Calculated properties

compound	case	method	remark	electric quadrupole coupling constant C_Q of the O-17 nucleus [MHz]
amorphous InGaZnO₄ generated with a cooling rate of 270 K/ps	O atom (bonded to 3 In and 1 Ga at 1.87 to 2.33 Å), non-defective cell, melt-quench realization 3	HSE06 on r²SCAN geometries	such values missed their lab check; a learned potential made the glass	2.78